Computed values

crystal; system; functional; remark; result
α-cristobalite SiO2(101) with 4.9 single silanols per nm²; "band of the bend of OH bonded to Si (mixed with the bend of OH bonded to Ge; the highest in wavenumber of 3 such; one mode per cell) at the reacting site before the step Ge-O-H* + Hf(NMe2)4 → Ge-O-Hf(NMe2)3* + HNMe2 (earlier: GeCl4 binds at O-H and loses Cl as HCl, then H2O replaces the grafted group's Cl with OH, releasing HCl (three times)), 1.6 nm² cell"; r2SCAN+rVV10; such values missed their lab check in r2SCAN+rVV10; "harmonic wavenumber 1053 cm-1; harmonic wavenumber after deuteration (H → D) 794 cm-1"
O₂ adsorbed on graphite(0001); molecularly adsorbed at 0.77 per nm²; r2SCAN+rVV10; -; "shortest nonbonded O···C distance between adsorbate O and surface C 3.18 Å; largest change in d(O–O) from the free to the adsorbed molecule 0.003 Å"